Compound & Space group & System & Method & Volume per atom [Å3/atom] \\
\hline
MgCdTe2 & P-4m2 & - & PET-OMat-S (machine-learned potential) & 35.4 \\
CoIrRu & #156 & - & SevenNet-l3i5 (machine-learned potential) & 13.4 \\
bismuth antimonide (BiSb) & #11 & superlattice, 4/4 stacking & DFT (r2SCAN) & 34.4 \\
CoFe2Mn & #47 & - & SevenNet-0 (machine-learned potential) & 11.5 \\